Task: estimate the r²SCAN+rVV10 result for the Sr-Ca-Pd-Al compound SrCaPdAl [#160].
Answer: calculated layer band gap 0.00 eV

Task: estimate the r²SCAN+rVV10 result for BaRhGe [P4/nmm].
Answer: calculated layer band gap 0.00 eV

Task: estimate the HSE result for As2 F12 Mn1 [#2].
Answer: calculated layer band gap 5.59 eV

Task: estimate the r²SCAN+rVV10 result for YVS4 [P-1].
Answer: calculated layer band gap 1.61 eV and calculated layer least direct gap 1.76 eV

Task: estimate the HSE result for C₂₂H₂₈MnN₄O₆ [#2].
Answer: calculated layer band gap 3.37 eV